crystal & space group & case & method & remark & substitutional energy [eV] \\
\hline
monoclinic Pb₈Se₅Te₃ & #12 & substitutional arsenic impurity at the tellurium site (site 1 of 2), 1 in 9 & LDA & doubtful: it includes the strain energy of another functional's geometry & 1.3 \\
C15 TiCo2 & Fd-3m & Be substituting for Co, 1 in 16 & PET-OMat-S (machine-learned potential) & - & -0.6 \\
orthorhombic PbClBr & #62 & substitutional bismuth impurity at the lead site, 1 in 8 & r2SCAN & - & 2.2 \\
CsPbCl2Br & Cmmm & Tl substituting for Pb, 1 in 6 & LDA & - & 1.1 \\
Hg3Zn3SeTe5 & Pm & Ga substituting for Hg (site 3 of 3), 1 in 6 & SevenNet-0+D3(BJ) (machine-learned potential) & - & -0.4 \\
orthorhombic Nb₃N & #62 & substitutional titanium impurity at the niobium site (14-fold site), 1 in 24 & HSE06 & - & -0.2 \\
monoclinic Hg₂PCl₂ & #12 & substitutional silver impurity at the mercury site (next to 1 Cl and 1 P), 1 in 12 & HSE06 & doubtful: it includes the strain energy of another functional's geometry & 1.1 \\
monoclinic ScHfZr₂N & #10 & substitutional tungsten impurity at the zirconium site, 1 in 12 & HSE06 & - & 1.7 \\
La2CuO4 & Cmce & Pb substituting for La, 1 in 8 & r2SCAN & - & 6.3 \\
MoAl4 & Cm & Ga substituting for Al (site 6 of 7), 1 in 24 & PBEsol & - & 0.0 \\
Ag2HgSnSe2Te2 & Fmm2 & Bi substituting for Hg, 1 in 4 & rev-vdW-DF2 & doubtful: it includes the strain energy of another functional's geometry & 0.3 \\
Mg2AgGeTe4 & I-42m & Ga substituting for Ge, 1 in 5 & LDA & doubtful: it includes the strain energy of another functional's geometry & -1.3 \\
monoclinic Sr₂SiO₄ & - & substitutional ruthenium impurity at the strontium site (17-fold site), 1 in 8 & optB86b-vdW & doubtful: it includes the strain energy of another functional's geometry & 9.1 \\
cubic Ba₂ZnSn & #225 & substitutional calcium impurity at the barium site, 1 in 16 & LDA & doubtful: it includes the strain energy of another functional's geometry & 0.0 \\
trigonal Ta₂Ru & #164 & substitutional osmium impurity at the ruthenium site, 1 in 12 & r2SCAN & - & -0.1 \\
tetradymite-type Bi₂Se₂Te & - & substitutional silicon impurity at the tellurium site, 1 in 7 & rVV10 & - & 2.7 \\
monoclinic Co₅Al₆ & #12 & substitutional nickel impurity at the cobalt site (14-fold site), 1 in 15 & SevenNet-0 (machine-learned potential) & - & -0.1 \\
1T-PtS₂ & #164 & substitutional iron impurity at the platinum site, 1 in 9 & SevenNet-l3i5 (machine-learned potential) & doubtful: it includes the strain energy of another functional's geometry & 0.4 \\
trigonal SnGeSi₁₀ & #156 & substitutional indium impurity at the tin site, 1 in 4 & HSE06 & doubtful & 0.4 \\
tetragonal RuPt₁₂Pd₃ & #123 & substitutional nickel impurity at the platinum site (site 4 of 5), 1 in 24 & PBEsol & doubtful & 0.1 \\
tetragonal Cd₂Hg₅Te₇ & #119 & substitutional thallium impurity at the mercury site (site 1 of 3), 1 in 10 & HSE06 & doubtful & 0.6 \\
orthorhombic HfRhAs & #62 & substitutional gallium impurity at the arsenic site, 1 in 8 & optB88-vdW & doubtful: it includes the strain energy of another functional's geometry & 0.5 \\
tetragonal Ag₆GaSn & #123 & substitutional lead impurity at the silver site (next to 8 Ag and 4 Ga), 1 in 24 & BEEF-vdW & doubtful: it includes the strain energy of another functional's geometry & 0.5 \\
rhombohedral SrTa₃O₆ & #160 & substitutional barium impurity at the strontium site, 1 in 5 & HSE06 & - & 0.0 \\